Simulation summary

wurtzite ZnO(10-10) fluorinated to 11.9 F/nm², surface Zn atom (bonded to 2 F and 2 O, and to O of the adsorbate; 1.0 Å below the adsorbate-free surface's top heavy atom) beside reacted hexafluoroacetylacetone (enol) (split into C5HF6O2 (on Zn) and H (on O)), coverage 0.75 per nm²
functional: r2SCAN ΔSCF on r2SCAN+rVV10 geometries
remark: its lab check passed, but had no case like this; the surface is metastable, as it has a lower form; its calibration, in a metal, may not carry over; other products may be lower
core-level Zn 2p3/2 binding energy (from the vacuum level of the adsorbate-free surface, calibrated to one measured line): 1028.29 eV